{"formula": "LaSbAl2O6", "sg": "I-42m", "xc": "SevenNet-l3i5 (machine-learned potential)", "heat of formation [eV atom⁻¹]": -2.61}
{"formula": "Ag2FeCrF7", "sg": "#74", "xc": "PBE+U", "heat of formation [eV atom⁻¹]": -2.27}
{"formula": "AgCuMnF6", "sg": "#102", "xc": "PBE+U", "heat of formation [eV atom⁻¹]": -2.10}
{"formula": "TiGeO4", "sg": "#31", "xc": "AM05", "remark": "doubtful: it includes the strain energy of another functional's geometry", "heat of formation [eV atom⁻¹]": -2.33}